crystal & space group & system & method & result \\
\hline
Tl2MgCaBrCl5 & No. 1 & at 2 GPa & DFT-PBEsol & longest Ca–X distance (X = first-shell neighbor) 2.813 Å; volumetric strain -5.341 % \\
Ca4SSe3 & Cmmm & -3.6% biaxial strain in the (001) plane & DFT (r2SCAN) & longest Ca–X distance (X = first-shell neighbor) 2.950 Å; ε_⊥ (normal to the (001) plane) 2.318 % \\
GaPt2CaSr & No. 44 & - & DFT (r2SCAN) & longest Ca–X distance (X = first-shell neighbor) 3.707 Å \\
ordered Ba0.5Ca0.5AuAs0.75P0.25 & No. 8 & at 3 GPa & DFT (r2SCAN) & longest Ca–X distance (X = first-shell neighbor) 3.225 Å; volumetric strain -4.414 % \\
CaO3 & Aea2 & +1.5% biaxial strain in the (001) plane & DFT (r2SCAN) & longest Ca–X distance (X = first-shell neighbor) 3.093 Å; ε_⊥ (normal to the (001) plane) -1.364 % \\
Ca2Pb3O8 & C2/m & at 5 GPa & DFT (r2SCAN) & longest Ca–X distance (X = first-shell neighbor) 2.462 Å; volumetric strain -4.404 % \\